First-principles data

baddeleyite-type HfO2, N(i)–N(i) complex, O site (3 × Hf, 2.04–2.14 Å), q = +2 by r²SCAN (remark: such values missed their lab check) → initial-state O 1s ΔBE referenced to the defect-free host (1 atom, distance to defect center 1.7 Å, algebraic minimum over 2 nonequivalent sites at that distance) 3.41 eV, initial-state O 1s core-level binding energy shift relative to the pristine crystal for an atom 1.7 Å from the defect center (higher value of 2 inequivalent site types at that distance) 3.87 eV, initial-state O 1s core-level shift ΔEB with respect to the perfect crystal for the atom at 2.4 Å from the defect centre 0.05 eV, initial-state chemical shift of the O 1s binding energy with respect to the defect-free host, averaged over 2 atoms located 2.7 Å from the center of the defect 0.30 eV, initial-state O 1s core-level shift ΔEB with respect to the perfect crystal for the atom at 2.8 Å from the defect centre 0.53 eV, O 1s BE shift vs. the defect-free crystal in the initial-state approximation (single atom 2.9 Å from the defect centre, 3rd highest in value of 3 environments at this distance) 0.40 eV
alpha-Al2O3 (R-3c), Si(Al)–O(i) complex, in the q = -1 charge state by r²SCAN (remark: such values missed their lab check) → initial-state O 1s core-level shift ΔEB with respect to the perfect crystal for the atom at 3.9 Å from the defect centre -1.25 eV, initial-state O 1s core-level shift ΔEB with respect to the perfect crystal for the atom at 4.0 Å from the defect centre -0.14 eV, initial-state O 1s ΔBE referenced to the defect-free host (1 atom, distance to defect center 4.1 Å, algebraic minimum over 2 nonequivalent sites at that distance) -0.81 eV, initial-state O 1s core-level binding energy shift relative to the pristine crystal for an atom 4.1 Å from the defect center (higher value of 2 inequivalent site types at that distance) 0.35 eV, initial-state O 1s core-level shift ΔEB with respect to the perfect crystal for the atom at 4.4 Å from the defect centre -0.68 eV, initial-state O 1s core-level shift ΔEB with respect to the perfect crystal for the atom at 5.2 Å from the defect centre 0.58 eV
α-quartz SiO2 (P3_221), Si(i) defect, in the q = +4 charge state by r²SCAN (remark: such values missed their lab check; an unsure alignment) → average initial-state O 1s core-level shift (CLS, binding-energy scale) from pristine bulk for 2 atoms in the shell 1.9 Å from the defect center, lower in value of the shell's 2 environments 3.72 eV, initial-state O 1s core-level binding energy shift relative to the pristine crystal for an atom 1.9 Å from the defect center (higher value of 2 inequivalent site types at that distance) 3.85 eV, initial-state O 1s core-level shift ΔEB with respect to the perfect crystal for the atom at 2.0 Å from the defect centre 3.78 eV, initial-state O 1s core-level shift ΔEB with respect to the perfect crystal for the atom at 3.6 Å from the defect centre 3.14 eV, average initial-state O 1s core-level shift (CLS, binding-energy scale) from pristine bulk for 2 atoms in the shell 3.8 Å from the defect center, lower in value of the shell's 2 environments 5.60 eV, average initial-state O 1s core-level shift (CLS, binding-energy scale) from pristine bulk for 2 atoms in the shell 3.8 Å from the defect center, higher in value of the shell's 2 environments 5.67 eV
Hf1 O4 Zr1 (Pc), Rh(Hf) defect, -3 charge state, polar o-phase, Hf and Zr ordered on alternate (001) planes by r²SCAN (remark: such values missed their lab check) → initial-state O 1s ΔBE referenced to the defect-free host (1 atom, distance to defect center 2.0 Å, algebraic minimum over 2 nonequivalent sites at that distance) -0.19 eV, initial-state O 1s core-level binding energy shift relative to the pristine crystal for an atom 2.0 Å from the defect center (higher value of 2 inequivalent site types at that distance) 0.00 eV, initial-state O 1s ΔBE referenced to the defect-free host (1 atom, distance to defect center 2.1 Å, algebraic minimum over 2 nonequivalent sites at that distance) -0.39 eV, initial-state O 1s core-level binding energy shift relative to the pristine crystal for an atom 2.1 Å from the defect center (higher value of 2 inequivalent site types at that distance) -0.10 eV, initial-state O 1s core-level shift ΔEB with respect to the perfect crystal for the atom at 2.9 Å from the defect centre -1.03 eV, initial-state O 1s core-level shift ΔEB with respect to the perfect crystal for the atom at 3.0 Å from the defect centre -0.51 eV
monoclinic Ga2O3, S(O)–Ga(i) complex, charge +1, Ga position with CN 6 and d(Ga–O) = 1.94–2.08 Å, plus O position with CN 3 and d(O–Ga) = 1.84–1.94 Å by r²SCAN (remark: such values missed their lab check) → initial-state O 1s core-level shift ΔEB with respect to the perfect crystal for the atom at 5.2 Å from the defect centre 0.36 eV
m-ZrO2, Ti(Zr) defect, in the q = 0 charge state by r²SCAN (remark: such values missed their lab check) → initial-state O 1s ΔBE referenced to the defect-free host (1 atom, distance to defect center 1.9 Å, algebraic minimum over 2 nonequivalent sites at that distance) 0.21 eV, initial-state O 1s core-level binding energy shift relative to the pristine crystal for an atom 1.9 Å from the defect center (higher value of 2 inequivalent site types at that distance) 0.37 eV, initial-state O 1s core-level shift ΔEB with respect to the perfect crystal for the atom at 2.0 Å from the defect centre 0.16 eV, initial-state chemical shift of the O 1s binding energy with respect to the defect-free host, averaged over 2 atoms located 2.1 Å from the center of the defect -0.04 eV, initial-state chemical shift of the O 1s binding energy with respect to the defect-free host, averaged over 2 atoms located 2.3 Å from the center of the defect -0.14 eV, initial-state O 1s core-level shift ΔEB with respect to the perfect crystal for the atom at 3.7 Å from the defect centre 0.01 eV
Ga1 In1 O4 Zn1 (P2/m), Se(O) defect, row-ordered Ga/Zn, charge state 0, at the O site coordinated to 1 Ga (1.94 Å) and 3 In (2.21–2.23 Å) by r²SCAN (remark: such values missed their lab check) → initial-state O 1s core-level shift ΔEB with respect to the perfect crystal for the atom at 5.2 Å from the defect centre -0.21 eV, initial-state chemical shift of the O 1s binding energy with respect to the defect-free host, averaged over 3 atoms located 5.3 Å from the center of the defect -0.19 eV